formula & space group & case & method & remark & result \\
\hline
ordered SrMn$_{2}$Si$_{0.5}$Ge$_{1.5}$ & Amm2 & - & DFT-PBEsol & doubtful: it relaxed to a cell whose proportions differ from the given one's by over 8% & mean atomic volume 17.8 Å^3/atom \\
Ba$_{4}$Sr$_{3}$Ca$_{2}$ & C2/m & (0 1 0) facet, film 10.0 angstroms in thickness & DFT-HSE06 & - & DOS near E$_{F}$ (about ±0.2 eV) 1.225 states/eV per atom \\
Bi$_{2}$WO$_{6}$ & P4$_{2}$/mnm & - & DFT-r2SCAN & - & cell length a 5.037 angstrom; c 10.34 angstrom \\
BaSe$_{3}$ & Cmcm & (0 0 1) facet, film 8.8 angstroms in thickness & DFT-PBEsol & - & surface energy per unit area 0.25 J/m^2 \\
Sc$_{15}$RuN$_{16}$ & Im$\bar{3}$m & - & DFT (LDA) & doubtful: the smearing may have much effect on the result & spin polarization near the Fermi level -9.48 %; largest on-site spin moment 0.331 Bohr magnetons \\
Nb8Mo & - & (110) film, about 14 Å thick & GAM & - & work function Φ 4.39 eV \\
Sc$_{3}$RuRh$_{2}$Ga$_{3}$ & P$\bar{6}$2m & - & DFT-HSE06 & doubtful: it includes the strain energy of another functional's geometry & ΔE$_{f}$ -0.92 eV/atom \\
RhPt4Cu7 & P-3m1 & Au substituting for Cu (site 4 of 4), 3.57% Au & OFR2 & - & DOS near E$_{F}$ (about ±0.4 eV) 0.558 states/eV per atom \\
Cr & Pm$\bar{3}$n & Pb on a lattice site (Pb$_{Cr}$) (14-fold site), on 1 of 32 sublattice sites & DFT-r2SCAN & - & substitutional energy 3.47 eV \\
Mg$_{3}$Ni$_{5}$O$_{8}$ & R$\bar{3}$m & - & r2SCAN+rVV10 & not the ground state & largest on-site spin moment 1.700 Bohr magnetons \\
CsInBiH & P3m1 & - & DFT-HSE06 & - & computed direct band gap 0.424 eV \\
H$_{2}$CoO$_{2}$ & P$\bar{3}$m1 & - & DFT (LDA) & - & DOS near E$_{F}$ (about ±0.2 eV) 0.897 states/eV per atom; spin polarization near the Fermi level -99.99 %; largest on-site spin moment 2.527 Bohr magnetons \\